Computed values

Formula & Case & Theory & Result \\
\hline
gas-phase reaction Hf(CH3)2Cp2 + Si(O)(OSiH3)2 → Hf(OSi(OSiH3)2(cyclo[CHCHCHCHCH]))(CH3)2Cp & second reactant: a molecular model of a silanone, which is an Si=O; surface modeled: silica & ωB97X-D3(BJ) & Hf–C interatomic distance for the bond that reacts in the first reactant 2.50 Å; Mayer bond index for the Hf-C bond that reacts in the first reactant 1.67; Hirshfeld charge of Hf in the first reactant 0.53 e \\
gaseous HfMe(OMe)⁺ & doublet, cation of: methoxo(methyl)hafnium & ωB97X-D3(BJ) & Hf(center)–C(ligand) distance 2.141 Å; d(Hf–O) 1.825 Å; angle subtended at Hf by C and O 104 ° \\